Computed values

Crystal, Space group, Functional, Remark, Result
Ce2NCl2F, Ibam, r2SCAN+U, -, magnitude of CQ(Cl) 1.87 MHz; max. NQR freq. (Cl) 1.08 MHz; main component Vzz of the EFG tensor at F -0.94 ×10²¹ V/m²; F-site field-gradient asymmetry parameter 0.51
half-Heusler MnCoSb, F-43m, r2SCAN, -, "n(Sb 5p) per atom summed over filled states 3.8; antimony 5p band centre (filled states only, Fermi level at zero) -3.83 eV"
DyNiSn, P-62m, r2SCAN, -, Dy 5d projected DOS at the Fermi level (states/eV per Dy atom) 0.36; Ni 3d projected DOS at the Fermi level (states/eV per Ni atom) 0.30; Sn 5s projected DOS at the Fermi level (states/eV per Sn atom) 0.023; Sn 5p projected DOS at the Fermi level (states/eV per Sn atom) 0.18
ScHfRhCu, F-43m, r2SCAN, -, calculated Eg 0.00 eV
La6RuIr2Cl3, C2/m, r2SCAN+rVV10, -, position of the reflectivity dip 550 nm; reflectivity at the bottom of the spectral dip 30 %
Sc9MgHf2, P4/mmm, r2SCAN, -, average volume per atom 24.1 Å³/atom
Ca2Ni3Ge2, C2/m, r2SCAN, -, width of the energy range where the principal components of Re ε differ in sign 0.00 eV; average interband ε₂ between 800 and 2500 nm 30
Ca3Mg2Pt3In, Amm2, r2SCAN, -, L* (CIELAB colour) 84; CIELAB a* -6; CIELAB b* 16; colour coordinate C* (CIELAB) 17
Ca2Au3ZnAl4, P-4m2, r2SCAN, -, average Bader volume per Ca atom 14.3 Å^3; average Bader volume per Au atom 35.8 Å^3; average Bader volume per Zn atom 21.2 Å^3; average Bader volume per Al atom 10.4 Å^3
LaAlIrO6, P-31c, r2SCAN, -, "n(Ir 5d) per atom summed over filled states 6.0; iridium 5d band centre (filled states only, valence band top at zero) -4.93 eV; n(O 2p) per atom summed over filled states 4.9; oxygen 2p band centre (filled states only, valence band top at zero) -3.04 eV"
NaICl6, C2/c, r2SCAN+rVV10, -, formation enthalpy -0.74 eV/atom
Ba2NiAsN, P4/mmm, r2SCAN, -, C_abs/V of a small sphere in water (400–700 nm) 22 μm²/μm³; C_abs/V of a small sphere in water (700–1350 nm) 3.4 μm²/μm³
K2Ag2TeSe4, C2/m, r2SCAN+rVV10, -, L* (CIELAB colour) 72; CIELAB a* -3; CIELAB b* -1; colour coordinate C* (CIELAB) 3
MoRh2Pt2, C2/m, r2SCAN, "metallic, and in good metals electrons carry most of the heat", K/G 2.14; longitudinal elastic wave velocity (vl) 5.42 km s⁻¹; S-wave velocity VS 2.91 km s⁻¹; Debye sound velocity vD 3.25 km s⁻¹; Debye temperature 396 K; minimal lattice thermal conductivity (k_min) 1.0 W/(m K)
Na2TlPuF6, R3, r2SCAN, -, magnetic moment per atom 0.50 Bohr magnetons per atom
BaCuScTe2S, Cmcm, r2SCAN+rVV10, -, "mh* (∥ a) 0.24 mₑ; hole effective mass along [010] 0.75 mₑ; m*h,∥c 1.5 mₑ"